Calculated properties

compound & space group & system & experiment & theory & result \\
\hline
Heusler MnCo2Si & Fm-3m & - & ordered moment 3.6 μB (L21, for Mn) & r²SCAN-L & electronic DOS in a window of about ±0.4 eV centered on the Fermi energy 0.314 states/eV per atom; near-E$_{F}$ spin polarization 95.33 %; maximum atom-resolved spin moment 3.051 μB \\
MoNb$_{4}$S$_{10}$ & R3m & neutral vacancy on the Nb sublattice (site 3 of 4), supercell size: 45 atoms & - & rVV10 & electronic DOS in a window of about ±0.4 eV centered on the Fermi energy 0.503 states/eV per atom \\
N$_{2}$PSbTi$_{4}$ & P$\bar{6}$m2 & - & - & r²SCAN+rVV10 & electronic DOS in a window of about ±0.4 eV centered on the Fermi energy 0.517 states/eV per atom \\
Ag$_{7}$SrZn$_{5}$ & C2 & neutral Ag interstitial, supercell size: 26 atoms & - & SOGGA & electronic DOS in a window of about ±0.4 eV centered on the Fermi energy 0.318 states/eV per atom \\
Mo$_{6}$PbSn & Pm$\bar{3}$ & - & - & DFT-LDA & electronic DOS in a window of about ±0.4 eV centered on the Fermi energy 0.608 states/eV per atom \\
SeTeY$_{2}$ & P4mm & - & - & HSE06 hybrid DFT & electronic DOS in a window of about ±0.4 eV centered on the Fermi energy 0.417 states/eV per atom \\
C$_{2}$GaMgV$_{4}$ & P$\bar{6}$m2 & - & - & r2SCAN meta-GGA & electronic DOS in a window of about ±0.4 eV centered on the Fermi energy 0.597 states/eV per atom \\
Ir$_{6}$LaSi$_{6}$Sr$_{2}$ & Fmmm & - & - & BLYP & electronic DOS in a window of about ±0.4 eV centered on the Fermi energy 0.320 states/eV per atom \\
LaGaAl & P63/mmc & - & - & HSE06 hybrid DFT & electronic DOS in a window of about ±0.4 eV centered on the Fermi energy 0.450 states/eV per atom \\
In$_{3}$Mg$_{19}$Sn$_{2}$ & P1 & far configuration & - & r²SCAN+D3(BJ) & electronic DOS in a window of about ±0.4 eV centered on the Fermi energy 0.377 states/eV per atom \\
Pt$_{3}$SSe$_{2}$Te$_{3}$ & Cm & neutral vacancy on the Se sublattice (site 2 of 2), supercell size: 27 atoms & - & MS2 & electronic DOS in a window of about ±0.4 eV centered on the Fermi energy 0.327 states/eV per atom \\
Pd6InSb & P-6m2 & - & - & BLYP & electronic DOS in a window of about ±0.4 eV centered on the Fermi energy 0.432 states/eV per atom \\
In$_{3}$Ni$_{2}$ & P$\bar{3}$m1 & - & - & r²SCAN+rVV10 & electronic DOS in a window of about ±0.4 eV centered on the Fermi energy 0.319 states/eV per atom \\
HfSe$_{8}$TaZr$_{2}$ & C2/m & - & - & rev-vdW-DF2 & electronic DOS in a window of about ±0.4 eV centered on the Fermi energy 0.312 states/eV per atom \\
Ca$_{4}$Ga$_{3}$Mg & P4/mmm & neutral vacancy on the Ga sublattice (site 3 of 3), supercell size: 32 atoms & - & r2SCAN meta-GGA & electronic DOS in a window of about ±0.4 eV centered on the Fermi energy 0.495 states/eV per atom \\
Cu$_{6}$GeSe$_{8}$Ti & I$\bar{4}$m2 & I substituting for Se (next to 3 Cu and 1 Ti), 1 out of 16 & - & GGA-PBEsol & electronic DOS in a window of about ±0.4 eV centered on the Fermi energy 0.460 states/eV per atom \\